Computed values

HISS gives a silicon vacancy near the interface of SiO2 with the two polar faces of 4H-SiC in model 4 (C-coordinated site (CN = 4) in 4H-SiC, d = 6.4 Å from interface 2, (000-1) C face in contact with SiO2) (remark: one site in one model; shallow levels aren't counted; the defect moves or rebonds away from this site) a favoured charge state with the Fermi energy at the 4H-SiC VBM of 2 e and an equilibrium defect charge with EF aligned to the bottom of the conduction band of 4H-SiC of -3 e.